Calculated properties

initially bare tetragonal SrTiO3(001), TiO2-ended, after replacing 14.9 O per nm² by S, 1.21 nm² cell
functional: RPBE//r2SCAN+rVV10
remark: a rebuilt layer, which a real surface needn't reach
shift of the vacuum level from the unmodified surface (against the potential deep in the slab): 1.26 eV

initially bare GaN(10-10), after adsorbing 12.2 H per nm², 0.99 nm² cell
functional: rev-vdW-DF2//r2SCAN+rVV10
shift of the vacuum level from the unmodified surface (against the potential deep in the slab): -0.19 eV